Calculations on Mg1 O4 Sn1 Zr1 [P21/c, no. 14] with r2SCAN+rVV10 yield a crystal density of 5.28 g/cm³, an energy relative to competing phases of 79 meV per atom and a cohesion energy of 6.07 eV/atom.

Calculations on La3 O13 Pa1 Th3 [R3, no. 146] with DFT (r2SCAN) yield a crystal density of 8.25 g/cm³, an energy relative to competing phases of 8 meV per atom and a cohesion energy of 7.64 eV/atom.

Calculations on Ti2MoFe6 [I41/amd] with DFT (r2SCAN) yield a crystal density of 7.40 g/cm³, an energy relative to competing phases of 76 meV per atom, a cohesion energy of 4.85 eV/atom and a N(EF) of 0.67 per eV per atom.

Calculations on Bi1 O5 Y2 [P21/c, no. 14] with r2SCAN+rVV10 yield a crystal density of 6.77 g/cm³, an energy relative to competing phases of 33 meV per atom and a cohesion energy of 6.08 eV/atom.